LaMg2Au4In (R-3m)
functional: r2SCAN
spectral extent of optical hyperbolicity: 0.00 eV
average interband ε₂ between 800 and 2500 nm: 43